Calculated properties

[r2SCAN+rVV10] H-terminated Ru(0001) with one H atom in every fcc hollow, reaction MoOCl4 → MoOCl3* + Cl*, supercell area of 1.01 nm² (remark: the saddle may be that of another motion): Bader charge of the reacting Ru atom at the transition state = 0.27 e, Bader charge of the reacting Mo atom at the transition state = 2.15 e, Bader charge of the reacting Cl atom at the transition state = -0.48 e
[r2SCAN+rVV10] AlN(0001), with NH2 on three in four of the top Al atoms and NH3 on the rest, carrying the product of Ru(PhEt)(Et-chd) → Ru(PhEt)* + Et-chd, reaction Ru(PhEt)* + H2 → Ru(H2)* + PhEt (with the co-reactant's H-H bond parted), supercell area of 1.00 nm² (remark: the polar slab has an unscreened field; the precursor's own reaction is doubtful): Bader charge of the reacting Ru atom at the transition state = 0.42 e
[r2SCAN+rVV10] amorphous MoO3 with 4.1 OH per nm² (a model of molybdenum's native oxide), carrying the product of O-H* + Ru(acac)2(CO)2 → O-Ru(acac)(CO)2* + Hacac, reaction Ru(acac)(CO)2* + H2 → RuH(CO)2* + Hacac, supercell area of 1.46 nm² (remark: one patch of a glass that a learned potential made; the precursor's own reaction is doubtful): Bader charge of the reacting Ru atom at the transition state = 1.43 e
[r2SCAN+rVV10] TiN(111), with a full layer of O in the places of the next N, and H on one O in three, carrying the product of O-H* + Ru(dmbd)(CO)3 → O-Ru(CO)3(dmbd·H)*, reaction Ru(CO)3(dmbd·H)* + H2 → Ru(CO)2(dmbd·H)(H2)* + CO, supercell area of 0.93 nm²: Bader charge of the reacting Ru atom at the transition state = 0.95 e, Bader charge of the reacting C atom at the transition state = 1.17 e
[r2SCAN+rVV10] disordered RuO2 layer on Ru(0001), with 3.8 OH per nm² (a model of ruthenium's native oxide), reaction AlMe2(OiPr) → AlMe(OiPr)* + Me* (AlMe2(OiPr) = isopropoxodimethylaluminium), 1.57 nm² cell (remark: a structure isn't fully relaxed; one patch of a glass that a learned potential made; the reference surface relaxed to a lower form): Bader charge of the reacting Ru atom at the transition state = 1.26 e, Bader charge of the reacting O atom at the transition state = -0.90 e, Bader charge of the reacting Al atom at the transition state = 2.48 e, Bader charge of the reacting C atom at the transition state = -0.19 e
[r2SCAN+rVV10] bare copper(111), reaction Ru(PhEt)(Et-chd) → Ru(PhEt)* + Et-chd* (Ru(PhEt)(Et-chd) = (1-ethyl-1,4-cyclohexadiene)(ethylbenzene)ruthenium) at a full inhibitor layer of acetylacetone (enol) (bound by Hacac → C5H7O2* + ½ H2; 2.7 per nm²), supercell area of 1.48 nm² (remark: a spectator ligand has slipped on or left its metal; an unconfirmed saddle; the inhibitors move aside, over an unknown barrier): Bader charge of the reacting Ru atom at the transition state = 0.32 e
[r2SCAN+rVV10] bare molybdenum(110), reaction Ru(cymene)(chd) → Ru(chd)* + cymene* (Ru(cymene)(chd) = (1,3-cyclohexadiene)(p-cymene)ruthenium), supercell area of 1.12 nm² (remark: crowded by its periodic images): Bader charge of the reacting Ru atom at the transition state = -0.08 e